Calculated properties

Q: What does HSEsol give for a film with its surfaces parallel to the (11-20) planes of scandium tin nitride (Sc2SnN) (about 10 Å thick (on the ordered crystal's own axes), with Al for the outermost Sc)?
A: The calculated electronic band gap is 0.00 eV.

Task: estimate the HSE06+D3 result for a two-dimensional (2D) nanosheet of zirconium tin selenide (ZrSn3Se8) (P2/m) (1 layer).
Answer: calculated electronic band gap 0.92 eV

Q: What does HSEsol give for the (10-11) surface of Pt2CuIn4 (R-3m) (11.0 Å film)?
A: The calculated electronic band gap is 0.00 eV.

Q: What does HSE12s give for Mo4BSi (110) (P4/mcc) (8.1 Å film)?
A: The calculated electronic band gap is 0.00 eV.

Task: estimate the HSEsol result for In2Al2PSb3 (Cm).
Answer: calculated electronic band gap 0.81 eV

Task: estimate the DFT-LDA result for trigonal Li2ZrF6 (10-11) (12.6 Å film).
Answer: calculated electronic band gap 6.35 eV

Q: What does WC give for ordered Cs0.5Rb0.5BrF6 (R-3m)?
A: The calculated electronic band gap is 4.18 eV.

Q: What does HSE06 hybrid DFT give for intermetallic ZnInSn (110) (F-43m) (13.9 Å film)?
A: The calculated electronic band gap is 0.00 eV.

Task: estimate the vdW-DF2 result for Nb2C (P-3m1).
Answer: calculated electronic band gap 0.00 eV
In the lab, NbC0.5 (alloy, orthorhombic) shows a band gap of 0 eV (a metal, no gap).

Q: What does HSE06 hybrid DFT give for a film with its surfaces parallel to the (001) planes of intermetallic Ni2AuCu8 (about 11 Å thick (on the ordered crystal's own axes), with Pt for the outermost Cu)?
A: The calculated electronic band gap is 0.00 eV.

Q: What does r²SCAN+D3(BJ) give for a two-dimensional (2D) nanosheet of HfSeTe (P21/m) (2 layers)?
A: The calculated electronic band gap is 0.17 eV.

Task: estimate the DFT-LDA result for Li2PbS2Se (Cmc21).
Answer: calculated electronic band gap 1.20 eV